formula; symmetry; case; method; calculated minimum direct band gap [eV]
W4S5Se3; Pm, monoclinic; under biaxial strain of +1% in the (001) plane; HSE06@PBE; 1.548